First-principles data

TiSi(111) film on Si(001) substrate, W on the Ti site at the interface (1.12×10¹⁴ per cm²) was studied in DFT (r2SCAN) (remark: an idealized interface; this method failed its lab check), where its Φ<sub>Bn</sub> equals 0.33 eV and its SBH for holes equals 0.45 eV.

Within r2SCAN with hybrid band edges, amorphous MgO on GaAs (remark: a learned potential made the glass; this method failed its lab check) is found to have an electron injection barrier of 1.651 eV and a hole injection barrier of 2.778 eV. Experiment gives the interface of MgO with GaAs a conduction band offset of 2.2 eV (in size, (001) face, MgO on GaAs(001), photoemission) and a valence band offset of 4.2 eV (in size, (001) face, MgO on GaAs(001), photoemission).

PtSi on Si(001), with segregated Y was studied in r2SCAN with HSE06 band edges (remark: this method failed its lab check), where its Φ<sub>Bn</sub> equals 0.42 eV and its Φ<sub>Bp</sub> equals 0.70 eV.

Within r2SCAN+rVV10 with HSE06 band edges, AlAs (100) covered by CoGa<sub>3</sub> (100) (remark: this method failed a lab check: a barrier's change between two metals on one substrate) is found to have a Φ<sub>Bn</sub> of 0.90 eV and a Φ<sub>Bp</sub> of 1.07 eV.

Within r2SCAN+rVV10 with HSE06 band edges, R-3m PdCoO2(01-12) on I4/mmm CaO2(001) (remark: this method failed a lab check: a barrier's change between two metals on one substrate) is found to have a Φ<sub>Bn</sub> of 2.88 eV and a Φ<sub>Bp</sub> of 2.23 eV.

a-Si<sub>0.6</sub>Sn<sub>0.4</sub>O<sub>2</sub> in contact with GaN was studied in r2SCAN with hybrid band edges (remark: a learned potential made the glass; this method failed a lab check: barrier for electrons), where its electron injection barrier equals 0.167 eV.

GaSb (110) covered by Pt was studied in r2SCAN with HSE06 band edges (remark: this method failed a lab check: a barrier's change between two contacts on one III–V crystal; this method failed a lab check: a barrier's change between two nitrides or other such compounds on Si or Ge), where its Φ<sub>Bn</sub> equals 0.41 eV and its Φ<sub>Bp</sub> equals 0.13 eV.

Within r2SCAN+rVV10 with HSE06 band edges, AgBr (100) covered by MoB<sub>2</sub> (10-14) (remark: this method failed a lab check: a barrier's change between two metals on one substrate) is found to have a Φ<sub>Bn</sub> of 0.71 eV and a Φ<sub>Bp</sub> of 1.24 eV.

Within r2SCAN with HSE06 band edges, Ge (110) covered by PdCu<sub>3</sub> (remark: this method failed its lab check) is found to have a Φ<sub>Bn</sub> of 0.58 eV and a Φ<sub>Bp</sub> of 0.07 eV.

Within hybrid DFT (HSE06), P in place of Si at the interface of Er3Si5(0001) on Si(111) (1.3×10¹⁴ per cm²) (remark: a lone dopant may differ; an idealized interface; the same calculation in r2SCAN failed its lab check) is found to have a Φ<sub>Bn</sub> of 0.18 eV and a SBH for holes of 0.97 eV.

the 1L antimonene/Co (0001) interface was studied in r2SCAN+rVV10 with HSE06 band edges (remark: this method failed a lab check: a barrier's change between two contacts, against spectra), where its Φ<sub>Bn</sub> equals 0.778 eV and its Φ<sub>Bp</sub> equals 0.692 eV.

AlSb (001) covered by Zr<sub>2</sub>Si was studied in r2SCAN with HSE06 band edges (remark: this method failed its lab check), where its Φ<sub>Bn</sub> equals 0.93 eV and its Φ<sub>Bp</sub> equals 0.64 eV.